formula; system; functional; remark; CTL (+6/+4) relative to the o-HfO2 VBM [eV]
an O vacancy with 2 N in place of 2 O beside it near the interface of orthorhombic HfO2(100) on amorphous SiO2; 0.7 Å into the orthorhombic HfO2 from interface 1; HSE; "one site in one model; involves a charge at which two N have bonded as N2 or its anion; the defect moves or rebonds away from this site; includes a wider rearrangement of the stack; its depth differs with its charge; this method missed its lab check"; 1.49